the reaction Al(CH3CH(CH2)CH3)2(N(CH3)2)* → Al(CH3CH(CH2)CH3)(N(CH3)2)* + CH3CH(CH2)CH3* on Al/Sc-terminated Al3Sc(111) / RPBE//rev-vdW-DF2 / activation barrier from the adsorbed reactant: 0.55 eV / energy of the transition state relative to the gas-phase reactant: 0.50 eV
SiH2F* → SiH2* + F* on Mo(321) / optB88-vdW//rev-vdW-DF2 (remark: the same calculation in rev-vdW-DF2 missed its lab check) / activation barrier from the adsorbed reactant: 0.63 eV